According to r2SCAN, Ir on Si's site in 3C-SiC (space group F-43m) (charge +1) has an on-site force constant of Ir (in any direction) of 23.2 eV/Å².